First-principles data

When Al2Ge2Sr3 [No. 71] is calculated with r2SCAN, the magnetic moment is 0.00 μB/atom.

We ran r2SCAN+rVV10 on IrTe2I [P21/c] and found that its magnetic moment is 0.00 μB/atom.

We ran r2SCAN on Al4Cr2Lu [No. 139] and found that its magnetic moment is 0.00 μB/atom.

When F6NaScTl2 [No. 225] is calculated with r2SCAN0, the magnetic moment is 0.00 μB/atom.

We ran r2SCAN+rVV10 on HfTiN2Cl2 [P2/c] and found that its magnetic moment is 0.00 μB/atom.

We ran r2SCAN on B2HfIrNi2 [No. 180] and found that its magnetic moment is 0.00 μB/atom.

We ran PBE on BaTeO3 [P21/m] and found that its magnetic moment is 0.00 μB/atom.

When FeIr2Pt2Zr [No. 139] is calculated with r2SCAN, the magnetic moment is 0.00 μB/atom.

We ran r2SCAN+U on CaNi2O4 [No. 74] (remark: the magnetic order is undecided) and found that its magnetic moment is 0.29 μB/atom.

We ran r2SCAN on PtTi3 [No. 221] and found that its magnetic moment is 0.00 μB/atom.

When K2CrCl4 [P4/mmm] is calculated with r2SCAN+U, the magnetic moment is 0.00 μB/atom.

When CuKMnS2 [No. 66] is calculated with r2SCAN, the magnetic moment is 0.00 μB/atom.

When LaRu2B6 [Immm] is calculated with PBE, the magnetic moment is 0.00 μB/atom.

We ran r2SCAN on Al3CuPt4 [No. 229] and found that its magnetic moment is 0.00 μB/atom.

We ran r2SCAN+rVV10 on N2O2PTa [No. 43] and found that its magnetic moment is 0.00 μB/atom.

We ran r2SCAN on Ba2BiLaO6 [No. 148] and found that its magnetic moment is 0.00 μB/atom.